DFT results

compound	system	method	remark	result
amorphous Si3N4 with 4.3 NH2 and 4.3 NH per nm²	reaction C3H4F3S* → C3H3F3 + S* + H* at a full inhibitor layer of CF3C2H4SH (bound by CF3C2H4SH + NH2* → C3H4SF3* + NH3; 3.4 per nm²), 1.16 nm² cell	transition-state theory on ωB97M-V//r2SCAN+rVV10	r2SCAN+rVV10 missed its lab check on layers' densities and losses; its edge-sharing tetrahedra may be unusually reactive; one patch of a glass that a learned potential made; the slab has a lower form	Arrhenius Ea of the forward reaction at 250 °C 2.23 eV; decadic logarithm of the rate constant for the forward step in s⁻¹ at 250 °C -8.5; base-10 logarithm of the reverse rate coefficient in s⁻¹ at 250 °C 0.2; kB T² d ln k_des/dT for the gaseous product at 250 °C 0.40 eV; common logarithm of k_des in s⁻¹ for the volatile product at 250 °C 12.3
clean Ru(0001) surface	reaction C6H13S* → C6H12 + SH* at a full inhibitor layer of hexanethiol (bound by HexSH → C6H13S* + ½ H2; 5.7 per nm²), 1.57 nm² supercell	transition-state theory on optB88-vdW//r2SCAN+rVV10	r2SCAN+rVV10 missed its lab check on layers' densities and losses; a lower path may exist; with estimated vibrations	Arrhenius Ea of the forward reaction at 250 °C 1.57 eV; decadic logarithm of the rate constant for the forward step in s⁻¹ at 250 °C -1.9; base-10 logarithm of the reverse rate coefficient in s⁻¹ at 250 °C 10.2